First-principles data

r2SCAN meta-GGA run on NdRh2Si2 [I4/mmm] (remark: 4f moments left out) finished: net moment = 0.00 μB per atom
HSE06 hybrid DFT run on K3VO4·3H2O [R3] finished: calculated least direct gap = 5.49 eV
r2SCAN meta-GGA run on WFeP [Pnma], (210) surface finished: work function = 4.53 eV
r²SCAN+D4 run on BiZnO2Cl [Pmmn] finished: energy of formation = -1.28 eV per atom
r2SCAN meta-GGA run on AlN: AlN with 1 O and 2 Si added, and 2 Al removed, in charge state −2, structure 1472f3 finished: energy from the start = -2.30 eV
r2SCAN meta-GGA run on BaPdTl(10-1) [C2/m] finished: work function = 2.27 eV
DFT-LDA run on YbPd2Pb [Fm-3m] finished: net moment = 0.00 μB per atom
r2SCAN meta-GGA run on MgRhGa [Pnma] finished: density = 6.78 g/cm³, energy above competing phases = 38 meV/atom, cohesive energy = 3.90 eV/atom, states at Fermi level = 0.38 per eV per atom
BEEF-vdW run on Y2ScNi2 [R-3] finished: net moment = 0.00 μB per atom
r²SCAN+rVV10 run on Ce2MoN3(001) [Immm] finished: work function = 2.32 eV
HSE06+D3 run on Cd2SnS4 [I-4] finished: energy of formation = -0.60 eV per atom
DFT (PBE) run on BaBeSi [P63/mmc] finished: calculated band gap = 0.00 eV
r²SCAN+rVV10 run on LiCu4Cl5 [I-4] finished: net moment = 0.00 μB per atom
NEVPT2 run on SrMgGeO4 [Pnma] finished: energy of Ni²⁺'s ³T2 band = 0.91 eV, energy of Ni²⁺'s ³T1(F) band = 1.59 eV, energy of Ni²⁺'s ³T1(P) band = 3.22 eV
r2SCAN meta-GGA run on NaPTeO5 [P-1] finished: density = 4.09 g/cm³, energy above competing phases = -36 meV/atom, cohesive energy = 4.55 eV/atom
DFT (PBEsol) run on ⅔ H + ⅓ CCH on the Si face of 3C-SiC(111) at −2% strain (remark: counted from the hydrogen-terminated face) finished: added surface stress = -0.243 N/m
r²SCAN+rVV10 run on InSnF7 [P-1] finished: energy of formation = -2.74 eV per atom
r²SCAN+rVV10 run on Ti4Re2Hg(001) [P4/nmm] finished: surface energy = 0.93 J/m²
r2SCAN meta-GGA run on BaNi4In [F-43m], (100) surface, another cut finished: surface energy = 0.92 J/m²
r2SCAN meta-GGA run on ThPd3 [Pm-3m] finished: density = 12.38 g/cm³, energy above competing phases = 42 meV/atom, cohesive energy = 5.47 eV/atom, states at Fermi level = 0.38 per eV per atom
r2SCAN meta-GGA run on VCoNi2 [I4/mmm] finished: density = 8.59 g/cm³, energy above competing phases = 32 meV/atom, cohesive energy = 4.82 eV/atom
PBE run on Au-covered Ir(111) at a strain of +1% finished: d-band centre = -3.70 eV, lowest exchange energy with the second layer = 1.49 eV, height of OH above the scaling line = 0.12 eV, overpotential of oxygen reduction = 0.747 V
r²SCAN+rVV10 run on AsClF4 [Imm2] finished: net moment = 0.00 μB per atom
HSE06 hybrid DFT run on threefold vacancy beside Mg in HfO2 at Δμ(O) = −2 eV finished: correlation energy U = 0.684 eV, binding energy = 1.83 eV